Simulation summary

Formula & System & Method & r(Fe-P) [angstrom] \\
\hline
gaseous Fe(PF3)⁺ & quartet, cation of: (trifluorophosphine)iron & ωB97X-D3(BJ) & 2.253 \\